Calculated properties

Within r2SCAN, Y2PdPt3Ga2 (P3m1) is found to have a shear elastic modulus of 44.6 GPa, an E-modulus of 120 GPa, a Poisson's coefficient ν of 0.35, a mass density of 11.2 g/cm³, a bulk modulus B of 132 GPa and a Ranganathan–Ostoja-Starzewski anisotropy index of 0.16.
Ca4Pt3Au (P4/mmm) was studied in r2SCAN, where its shear elastic modulus equals 31.7 GPa, its E-modulus equals 82.9 GPa, its Poisson's coefficient ν equals 0.31, its mass density equals 9.10 g/cm³, its bulk modulus B equals 72.3 GPa and its Ranganathan–Ostoja-Starzewski anisotropy index equals 0.06.
CuSn(BO3)2 (P-1) was studied in r2SCAN, where its shear elastic modulus equals 72.3 GPa, its E-modulus equals 187 GPa, its Poisson's coefficient ν equals 0.29, its mass density equals 5.15 g/cm³, its bulk modulus B equals 133 GPa and its Ranganathan–Ostoja-Starzewski anisotropy index equals 1.4.
monoclinic europium(III) molybdate was studied in r2SCAN, where its shear elastic modulus equals 30.9 GPa, its E-modulus equals 80.0 GPa, its Poisson's coefficient ν equals 0.30, its mass density equals 5.50 g/cm³, its bulk modulus B equals 61.6 GPa and its Ranganathan–Ostoja-Starzewski anisotropy index equals 0.49.